Computed values

Task: estimate the Boltzmann equation in r²SCAN+U result for WOF₃ (No. 19).
Answer: share of the lattice thermal conductivity that is tunnelling between modes at 300 K by the Boltzmann equation in r2SCAN+U 10.30 % and mean width of the phonons, as a share of their frequency, in r2SCAN+U at 300 K 2.5 %

Q: What does HSE06 give for ordered In₀.₇₅Ga₀.₂₅Se (No. 156)?
A: The calculated band gap is 1.26 eV.

Task: estimate the r2SCAN result for MgIn (No. 123).
Answer: width of the hyperbolic range of photon energy 0.10 eV, chroma C* 2, lightness L* 93, redness a* -1, yellowness b* 0.0 and least plasma energy over polarisations 9.11 eV

Task: estimate the r2SCAN result for HfSn₂O₆ (No. 136).
Answer: density 7.69 g/cm³, energy above competing phases 34 meV/atom and cohesive energy 5.80 eV/atom

Task: estimate the r2SCAN result for the (331) face of Ta₂NbRh (No. 225).
Answer: work function 4.31 eV

Task: estimate the r²SCAN+rVV10, for the best-conducting or the mean polarisation result for PrTbTe2 (R-3m) (remark: above a zero of ε1 at 2.23 eV that is too damped to count).
Answer: energy of the lowest plasmon for the best-conducting or the mean polarisation 10.63 eV

Q: What does r2SCAN give for Li₈Cr₃Si₆F₆ (No. 139)?
A: The energy of formation is -1.71 eV/atom.

Task: estimate the PBEsol, with HSE06's band energies result for 1T-PtS₂ (carriers: holes) (remark: not converged).
Answer: hole mobility from full matrix elements, along the best axis 41 cm²/(V s) and hole mobility in the basal plane, where the crystal is tetragonal, trigonal or hexagonal 41 cm²/(V s)